First-principles data

## low-density a-InGaZnO$_{4}$ model with ρ = 5.53 g·cm⁻³, O atom (bonded to 2 In, 1 Ga and 1 Zn; 3.01 Å from the defect) at an O vacancy holding one H (charge -1; as H on metal; the missing O was bonded to 1 Ga and 3 Zn; nearest metals Zn at 2.0 Å, Ga at 2.2 Å, Zn at 2.5 Å, Zn at 2.5 Å and Zn at 2.7 Å)
r²SCAN results
remark: such values missed their lab check; a learned potential made the glass; it may ionize in a larger cell; metals trap two of the electrons, and in HSE06 such forms are almost never as stable as charge +1
¹⁷O quadrupolar coupling constant C_Q: -3.61 MHz
quadrupolar asymmetry parameter η$_{Q}$: 0.88